Calculated properties

According to HSE, a substitutional iridium impurity in diamond cubic Si (Fd-3m, #227) (charge 0, spin 1/2, about C3v symmetry, nucleus: Si with 1 Ir at 2.34 Å and 3 Si at 2.35 Å, 2.34 Å from the atom with the most spin) has a net spin within the atom's Voronoi cell of 0.189 electrons, a s contribution to the site's PAW-sphere spin magnetisation of 0.008 electrons, a PAW-sphere p spin population of the atom of 0.068 electrons and an atomic d spin population ρ<sub>d</sub> (PAW sphere) of -0.001 electrons.